First-principles data

HSE predicts that La8Se3S9 in Pm has a highest zone-centre vibration of the computed cell of 299.3 cm⁻¹ and an energy of mixing from La2S3 and La2Se3 in the Pnma structure of 4.113 meV/atom. r²SCAN gives KNaNb2O6 (potassium sodium niobium oxide) in Pm, no. 6 (-2.25% isotropic strain within the (001) plane) a static dielectric constant of 44. In the lab, unstrained K0.5Na0.5NbO3 (alloy, Amm2) shows a static permittivity of 522 (at 10 kHz). BEEF-vdW predicts that the Mg-Pd compound Mg2Pd in I4/mcm, no. 140 has a volume of 20 Å³/atom. BLYP predicts that AlBN2 in P-4m2 has a volume of 8 Å³/atom.